First-principles data

Formula & Symmetry & Method & Average net Bader charge per Mn atom [e] & Average net Bader charge per Ta atom [e] & Average net Bader charge per O atom [e] \\
\hline
Mn$_6$TaO$_{12}$ & R-3 & r²SCAN+U & 1.87 & 3.01 & -1.19 \\